Computed values

* RuCuAl4 (I422), neutral ruthenium antisite on the copper site, 24-atom cell, from the pure elements: PBE (remark: doubtful: it includes the strain energy of another functional's geometry) formation enthalpy -0.10 eV
* TiAl3 (Cmmm), neutral Ti vacancy, 36-atom cell, Ti-rich: PBEsol formation enthalpy 1.76 eV
* ordered GeS0.5Se1.5, neutral selenium vacancy defect (site 1 of 3) in a sheet, 36-atom cell, from the pure elements: PBE+D3(BJ) formation enthalpy 0.17 eV
* ordered Ga0.75Al0.25As (P3m1), neutral aluminum antisite on the arsenic site (site 4 of 4), 32-atom cell, from the pure elements: PBEsol (remark: doubtful: it includes the strain energy of another functional's geometry) formation enthalpy 1.99 eV
* HfZrTi2Si8 (C222), neutral Ti vacancy, 36-atom cell, from the pure elements: PBEsol formation enthalpy 4.38 eV
* La2O2Se (P-3m1), neutral O vacancy, 30-atom cell, from the pure elements: PBEsol formation enthalpy 6.36 eV
* HfZrCN (R3m), neutral hafnium vacancy defect, 28-atom cell, from the pure elements: PET-OMat-S (machine-learned potential) formation enthalpy 5.26 eV
* LiAgTa2O6 (R3), neutral oxygen vacancy defect (4-fold site), 40-atom cell, from the pure elements: PBE (remark: doubtful: it includes the strain energy of another functional's geometry) formation enthalpy 4.65 eV
* ordered K0.5Na0.5I (R-3m), neutral potassium vacancy defect, 28-atom cell, from the pure elements: PBEsol formation enthalpy 4.07 eV
* ordered Ga0.25Al0.75As (Amm2), neutral arsenic vacancy defect (next to 4 Al), 32-atom cell, from the pure elements: PBE (remark: doubtful: it includes the strain energy of another functional's geometry) formation enthalpy 3.80 eV
* dhcp Pd, neutral hydrogen interstitial, 36-atom cell, from the pure elements: PET-MAD-S 1.6 (machine-learned potential) formation enthalpy 0.02 eV
* ZnSiO3 (Cm), neutral oxygen vacancy defect (site 4 of 6), 40-atom cell, from the pure elements: r2SCAN (remark: doubtful: it relaxed to a cell whose proportions differ from the given one's by over 8%) formation enthalpy 5.73 eV
* ordered TiGe0.25Si1.75 (C2), neutral germanium antisite on the titanium site (site 1 of 3), 24-atom cell, from the pure elements: PBE (remark: doubtful: it includes the strain energy of another functional's geometry) formation enthalpy 4.46 eV
* ordered Sn0.375Ge0.625 (R3m), neutral fluorine interstitial, 32-atom cell, Ge-rich: LDA (remark: doubtful: it includes the strain energy of another functional's geometry) formation enthalpy -2.61 eV
* ordered WS0.5Se0.5Te (P3m1), neutral hydrogen interstitial, 24-atom cell, from the pure elements: rev-vdW-DF2 formation enthalpy 0.80 eV
* LiLa4AuO8 (Cmmm), neutral La vacancy (site 2 of 2), 28-atom cell, from the pure elements: PBEsol formation enthalpy 13.28 eV